Computed values

| crystal | space group | system | method | calculated widest band gap in the vicinity of the Fermi level [eV] | calculated highest occupied to lowest unoccupied eigenvalue gap [eV] |
|---|---|---|---|---|---|
| Sn2GeSiO8 | C2 | neutral Si on the Sn site, 24-atom cell | PBE | 2.901 | 2.901 |